Simulation summary

As3Cl14Br (I4/m) by HSE -> theoretical lowest direct band-gap energy E_dir 1.752 eV
InGaSTe (Ima2), at 1.5 GPa by PBE0 -> atomic volume 26 Å^3/atom